low-density amorphous InGaZnO4 (4.75 g/cm³), O atom (bonded to 1 In and 2 Ga at 1.81 to 2.18 Å), defect-free, melt-quenched sample 8
functional: r²SCAN with semicore states
remark: such values missed their lab check; a learned potential made the glass
¹⁷O QCC (C_Q): 5.85 MHz

Ru(0001) (clean surface), reaction Mo(PhEt)2 → C16H19Mo* + H* (by C-H scission; Mo(PhEt)2 = bis(ethylbenzene)molybdenum), in-plane cell area 1.01 nm²
functional: r²SCAN+rVV10
remark: crowded by its periodic images
net Bader charge of the reacting Ru atom at the TS: 0.05 e
net Bader charge of the reacting C atom at the TS: -0.32 e
net Bader charge of the reacting H atom at the TS: -0.03 e

hydroxylated low-quartz SiO2(0001) with 9.7 × 10^14 cm⁻² geminal silanols, after adsorbing 1.4 × 10^14 cm⁻² HF, 1.44 nm² slab cell
functional: r²SCAN+rVV10
Bader charge state (average net charge) of newly added F attached to 1 Si: -0.87 e
mean F-Si bond length for added F bonded to 1 Si: 1.582 Å

one Bi atom on a free-standing pristine MoSe2 monolayer with the trigonal prismatic 1H structure
functional: HSE06+rVV10 on r²SCAN+rVV10 geometries
remark: the same calculation in r2SCAN+rVV10 missed its lab check
binding energy at the global-minimum site with respect to the free atom, positive if bound: 0.39 eV
penetration transition-state energy vs. free atom: 4.74 eV

gas-phase dissociation MoO(Me-amd) → Mo(Me-amd) + O, Me-amd: N,N'-dimethylacetamidinato
functional: B2GP-PLYP-D3(BJ)//ωB97X-D3(BJ)
remark: not checked against measurements
BDE(0 K): 7.39 eV

transition state in the aqueous oxidation of the Ge-Ge bond of Ge(SiH3)2(OH)-GeH3 (a cluster model of SiGe) by peracetic acid, 3 further explicit waters, etchant at 1 mol/L, one-step oxidation; at this point: 3 Ge-O bonds form, Ge-Ge breaks and O-O breaks
functional: ωB97M-V/SMD//B3LYP-D4
remark: probably too high, as this functional overestimates saddles with a long O-O bond
Wiberg index of the scissile Ge–Ge bond to the leaving group: 0.67
IAO-derived charge of the germanium center: 0.44 e
q_IAO(leaving Ge): 0.34 e

clean Si(001)-(2×1) surface, band of the Ge-Si stretch of SiH3 bonded to Ge (mixed with the motion of the slab's own bonds; one mode per cell) at the reacting site after the step SiH4(g) → SiH3* + H* (at neighbouring atoms of two dimers in one row (bare Ge and bare Ge)), 2.4 nm² per periodic cell
functional: PBEsol
remark: the product may have lower forms
avg. bond length (stretching bonds): 2.374 Å

diamond-cubic Ge in Fd-3m, no. 227, nearest-neighbor O_i–As_Ge pair, lowest-energy structure taken separately for each charge
functional: r2SCAN
lowest eigenvalue of the elastic dipole tensor in charge state +1, with the Fermi level at the VBM (positive for lattice expansion): 3.2 eV
intermediate principal value of the force dipole tensor (elastic dipole, positive for dilation of the crystal) in the +1 charge state, E_F at the valence band top: 3.7 eV
maximum eigenvalue of the elastic dipole tensor P_ij for q = +1 and E_F = E_VBM (positive = expansive): 14.6 eV

RuSi (ruthenium silicide) in Pm-3m, no. 221, freestanding 0.93-nm-diameter nanowire oriented along the [100] direction, 16-atom Ru8Si8 repeat unit
functional: RPBE on rescaled r²SCAN geometries
remark: functionals differ widely on its moments; its moments gain little, and may vanish with more k-points
Fermi-level DOS per atom: 0.802 states/(eV atom)

a-In-Zn-O (cation ratio In:Zn = 1:5), O atom (neighbours Zn at 1.92 Å (which has 3 O), Zn at 1.95 Å (4 O), Zn at 1.97 Å (4 O), Zn at 2.11 Å (4 O); 3.3 Å from the defect) at an O vacancy holding one H (charge 0; as H on metal; the missing O was bonded to 2 In and 1 Zn; nearest metals In at 2.3 Å, Zn at 2.5 Å, Zn at 2.6 Å, In at 2.7 Å and In at 2.8 Å)
functional: r2SCAN
remark: a learned potential made the glass; the structure isn't a minimum in HSE06; this form is never the stable one in HSE06
site-projected s spin magnetisation (PAW sphere): 0.003 electrons
p spin population ρ_p inside the atom's PAW sphere: 0.049 electrons

wurtzite AlN in P63mc, interstitial B, charge +3
functional: PBEsol
remark: from a small supercell, whose images affect the defect strongly
minimum principal value of the onsite force-constant tensor Φ_ii of the boron atom: 14.2 eV/Å²
on-site IFC of B (intermediate axis): 33.1 eV/Å²
on-site force constant of B along the stiffest direction: 33.1 eV/Å²

gas-phase reaction MnCp(CO)2(PH3) → MnCp(CO)(PH3) + CO
functional: PBE0-D3(BJ)
remark: this method missed its lab check
bond dissociation energy at 298 K (as an enthalpy): 191.9 kJ mol⁻¹
reaction entropy at a temperature of 298 K and a pressure of 1 bar: 178 J/(mol K)

gas-phase ion-pair formation e⁻ + SnMe3(OMe) → SnMe2(OMe)⁺ + CH3⁻ + e⁻
functional: r²SCAN-D4//ωB97X-D3(BJ)
remark: not checked against measurements
thermodynamic threshold energy at 0 K: 9.33 eV

a free-standing (011) film of 8 cation layers cut from polar orthorhombic (Pca21) ZrO2, polar axis c, with 3 NH3 taken up on each face per 38 Å² cell
functional: r²SCAN+rVV10
remark: not checked against measurements; it may have no barrier to the lower form; only metastable
ECoN in cation layer 1 (numbered from the positive face of the polarization): 6.2
ECoN in cation layer 2 (numbered from the positive face of the polarization): 6.9
ECoN in cation layer 3 (numbered from the positive face of the polarization): 6.3
ECoN in cation layer 4 (numbered from the positive face of the polarization): 6.4
ECoN in cation layer 5 (numbered from the positive face of the polarization): 6.4
ECoN in cation layer 6 (numbered from the positive face of the polarization): 6.6

*Al(CH3CH(CH2)CH3)3 + *RhCl(CO)2 → *Al(CH3CH(CH2)CH3)3Cl + *Rh(CO)2 step over the Al–Rh-terminated RhAl (110) facet
functional: r²SCAN+rVV10//rev-vdW-DF2
remark: the same calculation in rev-vdW-DF2 missed its lab check; only an estimate, as no saddle converged
barrier height from the separately adsorbed reactants: 1.39 eV

reaction MoO(acac)2(OH)* → MoO(acac)2* + OH* on Mo(110), acac: acetylacetonate
functional: rev-vdW-DF2
remark: this method missed its lab check
activation barrier relative to the adsorbed reactant: 0.72 eV

interstitial H in a non-crystalline In-Ga-Zn mixed oxide (In:Ga:Zn = 3:2:1 by moles of metal), 174-atom supercell, sample 8
functional: HISS + transition-state theory with r²SCAN prefactors
remark: a learned potential made the glass; the activation energy is too high, to judge by measurements
E_a(D) of the defect (q = +1, 100–400 °C): 1.07 eV
Arrhenius pre-exponential of the diffusivity as log10(D_0 in cm²/s), q = +1, T = 100–400 °C: -2.1

PtI2 adsorbed on Si-terminated PtSi(011) (axes b < a < c)
functional: optB88-vdW//rev-vdW-DF2
remark: the same calculation in rev-vdW-DF2 missed its lab check
adsorption energy (negative values indicate binding): -4.50 eV
ΔE_f (vs. Pt(s), HI(g), H2(g)): -2.89 eV

SiCl4 on clean α-Al2O3(0001), molecular adsorbate, areal density 0.73 nm⁻²
functional: ωB97M-V//r²SCAN+rVV10
remark: not checked against measurements; at best metastable, as a reacted form is lower in r2SCAN+rVV10
E_ads (negative for stable adsorption): -0.74 eV

HfF4(100), reaction Hf* + F* + CH3SH(g) → Hf(SCH3)* + HF(g) at a top Hf atom (originally bonded to 6 F), 1.52 nm² cell
functional: r²SCAN+rVV10
remark: not checked against measurements
reaction energy of the ligand uptake step: 0.58 eV

a-In–Ga–Zn–O with cation ratio In:Ga:Zn = 2:1:2, O atom (bonded to 3 In and 1 Ga; 3.11 Å from the defect) at an O vacancy (charge 0; the missing O was bonded to 1 In, 1 Ga and 2 Zn; nearest metals Zn at 1.6 Å, Ga at 1.8 Å, Zn at 1.8 Å, In at 2.9 Å and Zn at 3.4 Å)
functional: r2SCAN
remark: such values missed their lab check; a learned potential made the glass
¹⁷O QCC (C_Q): 2.51 MHz
EFG asymmetry parameter η: 0.78

S substituting for Co at the coincidence interface of Si-terminated CoSi2(111) with Ti(0001), 1 solute per 0.86 nm², 7:12 surface unit cell match, twist angle 10.9°, Ti strain -2.2% and -2.2%
functional: r2SCAN
remark: this method missed its lab check; an idealized interface, with no sites tried inside the Ti; the partner has distorted; the fracture surfaces are metastable; a lower, rearranged form isn't counted; the host has moments that may be an artifact; the interface was relaxed in a higher electronic state; the conductor would break within itself first
Rice-Wang strengthening energy per solute atom (positive = strengthening, negative = embrittling), solute remaining on the CoSi2 surface: -2.28 eV
change in work of separation per unit area, solute on the CoSi2 fracture surface: -0.43 J/m2

amorphous Ga2O3 (a-Ga2O3), O atom (bonded to 3 Ga; 3.31 Å from the defect) at an O vacancy holding one H (charge -1; as H on metal; the missing O was bonded to 3 Ga; nearest metals Ga at 1.8 Å, Ga at 1.9 Å, Ga at 2.4 Å, Ga at 3.3 Å and Ga at 3.6 Å)
functional: r2SCAN
remark: such values missed their lab check; a learned potential made the glass; metals trap two of the electrons, and in HSE06 such forms are almost never as stable as charge +1
¹⁷O QCC (C_Q): 5.54 MHz
EFG asymmetry parameter η: 0.28

wz-Al0.75Sc0.25N with a cation-site La concentration of 8.33%, (0001) film, ε_xx = ε_yy = -2%, single SQS cell (Al32Sc12La4N48), single ferroelectric domain
functional: r²SCAN+rVV10
clamped-ion contribution to the piezoelectric constant e33: -0.68 C m⁻²
e33, ionic part: 2.57 C m⁻²
unrelaxed-ion elastic constant C33: 387 GPa